Computed values

Ba$_{2}$YO$_{3}$F in P4/nmm, #129, (100) slab, slab thickness = 10.8 Å by r2SCAN+D3(BJ) -> surface energy per unit area 0.83 J/m2
scheelite-type strontium chromate, (001) slab, slab thickness = 12.3 Å by r2SCAN+rVV10 -> surface energy per unit area 0.61 J/m2
LiYbPb in P$\bar{6}$m2, #187, (11$\bar{2}$0) slab, slab thickness = 7.3 Å by hybrid DFT (HSE06) (remark: doubtful: it includes the strain energy of another functional's geometry) -> surface energy per unit area 0.78 J/m2
LaAu$_{4}$ in I4/mmm, #139, (001) slab, slab thickness = 7.2 Å by HISS (remark: doubtful: it includes the strain energy of another functional's geometry) -> surface energy per unit area 0.84 J/m2
BeCd$_{3}$S$_{4}$ in I$\bar{4}$2m, #121, (100) slab, slab thickness = 11.2 Å by DFT (r2SCAN) -> surface energy per unit area 1.14 J/m2
Pb$_{3}$CdSnS$_{5}$ in R3m, #160, (11$\bar{2}$0) slab, slab thickness = 4.1 Å by DFT (r2SCAN) -> surface energy per unit area 0.17 J/m2
SrCF in C2/m, #12, (010) slab, slab thickness = 8.1 Å by vdW-DF3-opt1 (remark: doubtful: it includes the strain energy of another functional's geometry) -> surface energy per unit area 0.77 J/m2
WAg in Cmme, #67, (010) slab, slab thickness = 8.9 Å by DFT-PBEsol -> surface energy per unit area 2.01 J/m2